DFT results

According to PBEsol, Fe8 Mo1 in I4/mmm has a magnetization M of 0.8 μB per atom.

According to HSE06, Cu2 Mg1 S1 Se3 Si1 in Cm (ordering with Cm symmetry, 50% of pairs unlike) has a crystal density of 4.338 g/cc, an average nearest-neighbour interatomic distance of 2.288 Å, a cell parameter a of 11.03 Å, a b lattice parameter of 7.937 Å, a c of 7.844 Å and a conventional unit cell angle β of 90.48 °.

According to DD-RSH-CAM, Mg1 S1 Se1 Sn1 in P6$_{3}$mc (in the CdSnSSe lattice) has a calculated E$_{g}$^dir of 2.502 eV and a median of the energy distribution of optical transitions of 5.271 eV.

According to MS-PBEl, Cu3 Ti2 in P4/nmm has a DOS near E$_{F}$ (about ±0.2 eV) of 0.338 states/eV per atom, a degree of spin polarisation around E$_{F}$ of -2.86 % and a highest spin magnetic moment among all atomic sites of 0.315 Bohr magnetons.